Cu3 K3 P2 (space group R-3m, #166) | r²SCAN+D4 | static k value 10.8
NiCuAl2 (space group Fm-3m) | PET-OMat-S (machine-learned potential) (remark: without LO-TO splitting) | top zone-centre optical mode 303 cm⁻¹
Li2 Na1 S9 (space group Imm2, #44) | HSEsol | calculated VBM–CBM gap 0.00 eV
rhombohedral bismuth selenide (space group R-3m, #166), -1.2% [11-20] uniaxial strain | HSE06+D3(BJ) | calculated VBM–CBM gap 0.59 eV [measured: unstrained Bi2Se3 (tetradymite, R-3m): band gap = 0.27 eV (298 K)]